Computed values

SiO2 [P21/c, No. 14], Ge incorporated on the Si sublattice (site 3 of 4), 1 in every 16 substituted by rev-vdW-DF2 (remark: doubtful: it includes the strain energy of another functional's geometry) -> substitutional energy 3.77 eV
Sn5Ge3Si6 [P1, No. 1], neutral antisite Sn on the Si sublattice (next to 2 Ge, 1 Si and 1 Sn), cell size N_atoms = 28 by HSE06 -> theoretical largest Eg near the Fermi energy 0.665 eV, theoretical energy separation between the highest filled and lowest empty states 0.665 eV